Computed values

1. freestanding (010)-oriented nonpolar Pbcn HfO₂ thin film with a thickness of 6 cation layers, hkl relative to a 4.9 Å × 5.7 Å × 5.2 Å cell, unpassivated: PBEsol on r2SCAN+rVV10 geometries (remark: not checked against measurements) specific surface energy (mean of both faces) 1.42 J m-2, energy above the bulk monoclinic (P21/c) polymorph 509.7 meV per cation, bulk energy of the parent phase with respect to monoclinic P21/c bulk 133.1 meV per cation, unsigned vacuum potential jump ΔV_vac between opposite faces 0.00 eV